compound & symmetry & experiment & functional & birefringence magnitude & RI \\
\hline
monoclinic Ca1 F6 Mg2 & C2/m & Ca1 F6 Mg2 (phase not stated): refractive index 1.405 (at 589 nm, least principal value) & r2SCAN, of the electrons alone, at long wavelengths & 0.019 & 1.390 \\